## GaSb, lattice parameters set to InSb values
GGA-PBEsol results
calculated band gap: 0.00 eV
experiment: unstrained GaSb (sphalerite, F-43m): band gap = 0.72 eV